| compound | space group | method | electron effective mass m* [m₀] |
|---|---|---|---|
| GaO3Y | Pm-3m | LDA (VWN) | 0.48 |
| C26H12F6N2S4 | P-1 | HSE06+D3(BJ) | 7.16 |